Calculated properties

| Crystal | Case | Theory | Remark | Result |
|---|---|---|---|---|
| adsorbed CH3CHI on the ruthenium (0001) surface already bearing 1.9 methylcyclopentadienyl groups per square nanometer | 1.59 nm² cell | RPBE//rev-vdW-DF2 | the same calculation in rev-vdW-DF2 missed its lab check on clean surfaces; an adsorbed state may be short-lived | formation energy (against CH4(g), HI(g) and H2(g)) 3.39 eV |
| CHCCCHCHC on the (211) surface of rhodium precovered with 5.6 oxygen atoms per nm² | 1.07 nm² cell | RPBE//rev-vdW-DF2 | the same calculation in rev-vdW-DF2 missed its lab check on clean surfaces; the layer rearranges into a higher form than its reference, and a lower one may exist; the search may have missed a lower arrangement of the layer | formation energy (against CH4(g) and H2(g)) 9.33 eV; change in adsorption energy from the clean surface (positive if weaker) 1.29 eV |